HgBr2 in Pa-3 by r2SCAN+rVV10 → modulus of rigidity (G) 3 GPa, tensile modulus 7 GPa
ScS in P6₃/mmc, no. 194 by DFT (PBE) → modulus of rigidity (G) 63 GPa, tensile modulus 155 GPa
GdCrNiB₆ in Imm2, no. 44 by r2SCAN meta-GGA → modulus of rigidity (G) 153 GPa, tensile modulus 371 GPa
Ta₃W₂C₄ in R3̄m, no. 166, no spin by r2SCAN meta-GGA → modulus of rigidity (G) 186 GPa, tensile modulus 471 GPa
NiV₂N₂ in I4/mmm, no. 139, no spin by r2SCAN meta-GGA → modulus of rigidity (G) 128 GPa, tensile modulus 331 GPa
CrThO₄(IO₃)₂ in P2₁2₁2₁, no. 19 by r2SCAN+rVV10 → modulus of rigidity (G) 26 GPa, tensile modulus 66 GPa
CeSiO₄ in I4₁/amd, no. 141 by r2SCAN meta-GGA → modulus of rigidity (G) 62 GPa, tensile modulus 165 GPa
D019 WIr3 in P63/mmc by DFT (PBE) → modulus of rigidity (G) 197.3 GPa, tensile modulus 499 GPa
NaAgBr₂ in R3̄m, no. 166 by DFT (PBE) → modulus of rigidity (G) 8.1 GPa, tensile modulus 22 GPa
MgIn3 in I4/mmm by DFT (PBE) → modulus of rigidity (G) 8 GPa, tensile modulus 23 GPa
Rb₂NiO₂ in I4/mmm, no. 139 by r2SCAN meta-GGA → modulus of rigidity (G) 13 GPa, tensile modulus 34 GPa
cubic ReO₃ in Pm3̄m, no. 221 by r2SCAN meta-GGA → modulus of rigidity (G) 138.4 GPa, tensile modulus 354 GPa; vs measured: shear modulus = 110.4 GPa (cubic, 300 K, Hill average from single-crystal elastic constants, ultrasonic pulse)
Na₃BS₃ in C2/c, no. 15 by DFT (PBE) → modulus of rigidity (G) 12 GPa, tensile modulus 30 GPa
Mo₃O₈ in Cmmm, no. 65 by r2SCAN+U → modulus of rigidity (G) 89 GPa, tensile modulus 232 GPa
RbTl₂NbO₄ in Imm2, no. 44 by r2SCAN+rVV10 → modulus of rigidity (G) 9 GPa, tensile modulus 24 GPa
TiCoB in P6̄2m, no. 189 by r2SCAN meta-GGA → modulus of rigidity (G) 178.6 GPa, tensile modulus 433 GPa
Eu2I3Cl in Pmc21 by r2SCAN+rVV10 → modulus of rigidity (G) 11 GPa, tensile modulus 29 GPa
PdCrO₂ delafossite by r2SCAN+U → modulus of rigidity (G) 73 GPa, tensile modulus 193 GPa
Rh₂Te in I4/mmm, no. 139 by DFT (PBE) → modulus of rigidity (G) 49 GPa, tensile modulus 134 GPa
K₂Ti(BO₃)₂ in R3̄m, no. 166 by r2SCAN+rVV10 → modulus of rigidity (G) 42 GPa, tensile modulus 110 GPa
GdMg₂Cu₃ in P4/mmm, no. 123 by r2SCAN meta-GGA → modulus of rigidity (G) 31 GPa, tensile modulus 81 GPa
Bi2GeTe4 in R-3m by r2SCAN+rVV10 → modulus of rigidity (G) 22 GPa, tensile modulus 54 GPa
β-BiF₃ by r2SCAN meta-GGA → modulus of rigidity (G) 33 GPa, tensile modulus 85 GPa
TlLuS₂ in R3̄m, no. 166 by r2SCAN+rVV10 → modulus of rigidity (G) 33 GPa, tensile modulus 82 GPa
BaP2O3N2 in Pmn21 by r2SCAN meta-GGA → modulus of rigidity (G) 41 GPa, tensile modulus 100 GPa
HfTa4C5 in I4/m by r2SCAN meta-GGA → modulus of rigidity (G) 226 GPa, tensile modulus 550 GPa; vs measured: HfTa4C5 (Fm-3m): Young's modulus = 459 GPa (ceramic, hot-pressed, 6.6% porosity)
VNi₂Be in P4/mmm, no. 123 by r2SCAN meta-GGA → modulus of rigidity (G) 115 GPa, tensile modulus 292 GPa
AlRuReO₆ in P4₂nm, no. 102 by r2SCAN meta-GGA → modulus of rigidity (G) 124 GPa, tensile modulus 322 GPa
Mg3ZrCu2Hg2 in P4mm by r2SCAN meta-GGA → modulus of rigidity (G) 36.3 GPa, tensile modulus 94 GPa
ZrReSi in P-62m by r2SCAN meta-GGA → modulus of rigidity (G) 139 GPa, tensile modulus 344 GPa
Re₂CoRuOs₄ in Amm2, no. 38 by r2SCAN meta-GGA → modulus of rigidity (G) 234.3 GPa, tensile modulus 587 GPa
Ni₃CoO₄ in R3̄m, no. 166 by r2SCAN meta-GGA → modulus of rigidity (G) 92 GPa, tensile modulus 241 GPa